Simulation summary

At the DFT-HSE06 level, a near-interfacial V_Si center in a Si₃N₄-on-Si(001) stack (Δz = 3.8 Å into Si from interface 1, site with coordination 4 (all Si)) (remark: one site in one model; this method missed its lab check) shows an isotropic Si-29 hyperfine coupling constant of the atom with the largest spin density, charge state +1 of -277.8 MHz. At the DFT-HSE06 level, an O vacancy with added H near the interface of monoclinic HfO₂(001) on amorphous SiO₂ (at a depth of 6.2 Å in amorphous SiO₂ from interface 1) (remark: one site in one model; the passivant doesn't stay bonded at the defect; this method missed its lab check) shows an isotropic Si-29 hyperfine coupling constant of the atom with the largest spin density, charge state +2 of -633.9 MHz.